First-principles data

According to r²SCAN, TaCoB2 in Pnma has an interband ε_2 at 3 eV of 16 and an interband ε_2 at 5 eV of 11.

At the r²SCAN level, Ti5MoFe4 in P4/mmm shows an interband ε_2 at 0.5 eV of 30, an interband ε_2 at 0.75 eV of 29, an interband ε_2 at 1 eV of 33, an interband ε_2 at 1.25 eV of 29, an interband ε_2 at 1.5 eV of 29 and an interband ε_2 at 2 eV of 36.